According to r2SCAN, the recoil ejection of AlF from the surface of initially bare Al(110), then modified (added F: 13.3 per nm²) (kick along the outward normal to the group AlF as a whole with ligands that it shared with its neighbours, which has 1 Al-Al, 5 Al-F and 1 F-Al bonds to the surface and whose Al lies 2.37 Å below the highest atom, 0.90 nm² cell at 0 K) has an average QTAIM charge of the Al atoms directly bonded to it before the impulse of 2.54 e and an average QTAIM charge of the F atoms directly bonded to it before the impulse of -0.90 e.